| Formula | Symmetry | System | Method | Remark | Result |
|---|---|---|---|---|---|
| tetragonal CuAl2 | I4/mcm | unsupported 3.11-nm-thick nanosheet with (110) faces, made, 29 atomic layers, symmetric Al termination, as-cut d12 = 1.35 Å to the subsurface Al layer, T = 300 K, I ∥ [001] | PBEsol on rescaled r²SCAN geometries | not checked against measurements | ballistic Landauer conductance per unit width at μ − EF = -0.2 eV 33.8 G₀/nm; ballistic Landauer conductance per unit width at μ − EF = -0.1 eV 36.9 G₀/nm; ballistic Landauer conductance per unit width at μ − EF = +0.1 eV 36.4 G₀/nm; ballistic Landauer conductance per unit width at μ − EF = +0.2 eV 34.9 G₀/nm |
| diamond cubic Si | Fd-3m | Ga_Si, charge state -1, free-carrier scattering neglected, defect concentration 1 × 10²⁰ cm⁻³ | r²SCAN + T-matrix and Boltzmann transport | this method missed its lab check on dopants that give free carriers | average phonon-defect relaxation rate 1/τ at 1 THz, force-constant change only 0.0069 ns⁻¹; average phonon-defect relaxation rate 1/τ at 1.5 THz, force-constant change only 0.035 ns⁻¹; average phonon-defect relaxation rate 1/τ at 2 THz, force-constant change only 0.12 ns⁻¹; average phonon-defect relaxation rate 1/τ at 3 THz, force-constant change only 1.3 ns⁻¹; average phonon-defect relaxation rate 1/τ at 4 THz, force-constant change only 19 ns⁻¹; average phonon-defect relaxation rate 1/τ at 6 THz, force-constant change only 21 ns⁻¹ |
| gas-phase dissociative electron attachment e⁻ + GeMe(OH)2 → GeMe(OH) + OH⁻ | - | - | ωB97M-V//ωB97X-D3(BJ) | not checked against measurements | minimum energy thermochemically required for the reaction at 0 K 0.96 eV |
| HF on the mixed cobalt/silicon-terminated CoSi (100) surface | - | - | rev-vdW-DF2 | - | intra-adsorbate F–H bond length 0.95 Å |